DFT results

formula  symmetry  method  result
La₅Au₂In  #140  r²SCAN  minimum La–Au interatomic distance 3.20 Å; minimum La–In interatomic distance 3.50 Å
Ti₆CoTe₂  #189  r²SCAN  minimum Ti–Co interatomic distance 2.42 Å; minimum Ti–Te interatomic distance 2.80 Å
KEuPSe₄  #11  r²SCAN+rVV10  magnitude of the Eu quadrupole coupling constant 158 MHz; highest Eu NQR frequency 44.6 MHz; electric field gradient V_zz at P 0.64 ×10²¹ V/m²; P-site field-gradient asymmetry parameter 0.75
Rb2Np3RuO12  P-1  r²SCAN+U  Rb 4p electron count per atom (filled states) 6.0; rubidium 4p band centre (filled states only, valence band top at zero) -10.96 eV; Np 6d electron count per atom (filled states) 1.6; neptunium 6d band centre (filled states only, valence band top at zero) -4.76 eV; Np 5f electron count per atom (filled states) 3.6; neptunium 5f band centre (filled states only, valence band top at zero) -2.85 eV
Ba₂MgAu₃Ga₄  #115  r²SCAN  Ba 5p electron count per atom (filled states) 6.0; band center ε_5p − E_F of occupied Ba states -13.41 eV; Au 5d electron count per atom (filled states) 9.6; band center ε_5d − E_F of occupied Au states -4.82 eV; Ga 4s electron count per atom (filled states) 1.5; band center ε_4s − E_F of occupied Ga states -5.98 eV
CaNb3Se6  P63/mcm  r²SCAN  mean atomic volume 24 A^3/atom
V₁₂CuAl₃  #47  r²SCAN  maximum local spin magnetic moment μ_spin within a sphere 1.04 Bohr magnetons
CuVO4  Imma  r²SCAN+rVV10  Cu 3d electron count per atom (filled states) 9.0; copper 3d band centre (filled states only, valence band top at zero) -3.00 eV; V 3d electron count per atom (filled states) 2.9; vanadium 3d band centre (filled states only, valence band top at zero) -3.79 eV; O 2p electron count per atom (filled states) 4.8; oxygen 2p band centre (filled states only, valence band top at zero) -3.19 eV